Calculated properties

Within HSEsol, K1 Na1 Sb2 Sn1 (I-4m2) is found to have a calculated band gap of 0.0 eV. K1 O4 V2 (P21/m) was studied in r2SCAN+U, where its bulk modulus equals 82 GPa, its shear modulus equals 40 GPa and its Young's modulus equals 103 GPa. Al2 F7 Na1 (Pmmn) was studied in r2SCAN+rVV10, where its energy of formation equals -3.7 eV per atom. Within r2SCAN+U, F6 Fe1 Pd1 Tl1 (Pmmm) is found to have an energy of formation of -2.1 eV per atom. Within r2SCANh, barium zinc oxysulfide (BaZnOS) (Cmcm) is found to have an energy of formation of -2.1 eV per atom. Within DFT-PBE, Cu2 Hf1 Li2 S4 (I-42m) is found to have a volume of 21 Å³ per atom. Within DFT-HSE06, Be2 H5 K1 (P321) is found to have a calculated least direct gap of 6.89 eV. POCl2F (P21/c) was studied in r2SCAN+D4, where its energy of formation equals -1.7 eV per atom. Within r2SCAN+U, Co1 F6 Sc1 (P21/c) is found to have an energy above competing phases of 13 meV/atom. grossular (Ca3Al2Si3O12) was studied in DFT-r2SCAN, where its electronic permittivity by r2SCAN equals 3.05. Within r2SCAN+U, potassium tetraperoxochromate(V) (K3Cr(O2)4) (I-42m) (remark: the magnetic order is undecided) is found to have a largest atomic moment of 1.12 μB, a magnetisation of 0.07 T and a lead of parallel spins over the best other order of 0.0 meV per magnetic atom. Within r2SCAN+D4, Cl3 F3 H2 S3 (P1) (spin-restricted) is found to have a calculated band gap of 2.2 eV. Within PBEsol+DMFT at 600 K, KBaRuO4 (P4/nmm) (double counting: following, kelvin: 600) is found to have a magnetic ions' share of the states at the poorer edge of that gap of 0.0 %. Within DFT-r2SCAN, RbKCaBr4 (Imma) is found to have a calculated band gap of 4.7 eV. Mo1 Nb1 O4 (Cmmm) was studied in r2SCAN+U, where its net moment equals 0.0 μB per atom. Within DFT-PBE, Cs5 Gd1 S4 (I-4) is found to have a largest atomic moment of 6.90 μB, a magnetisation of 0.18 T and a lead of parallel spins over the best other order of 0.0 meV per magnetic atom. Within r2SCAN+D4, germanium telluride (GeTe) (Pnma) is found to have a net moment of 0.0 μB per atom. Within r2SCANh, Cu3 Li5 S4 (P-42m) is found to have a calculated least direct gap of 2.76 eV, a density of 3.49 g/cm³ and an energy above competing phases of 30 meV/atom. Co1 Ge1 Na1 O4 (P-6) was studied in DFT-r2SCAN, where its energy of formation equals -1.7 eV per atom. Mo1 Se2 Ta3 (P4mm) was studied in r2SCAN+rVV10, where its density equals 11.86 g/cm³, its energy above competing phases equals 68 meV/atom, its cohesive energy equals 6.57 eV/atom and its states at Fermi level equals 0.87 per eV per atom. Within DFT-PBE, PtAuZn2 (P4/mmm) is found to have a bulk modulus of 139 GPa. Eu1 Mg1 O4 Si1 (I-4) was studied in DFT-r2SCAN, where its largest atomic moment equals 6.82 μB, its magnetisation equals 0.85 T and its lead of parallel spins over the best other order equals 1 meV per magnetic atom. Within DFT-PBE, Lu4 Nb2 O11 (P-1) is found to have a volume of 13 Å³ per atom. Within evGW0, Be3VN3 (P-6m2) is found to have a calculated band gap of 1.4 eV.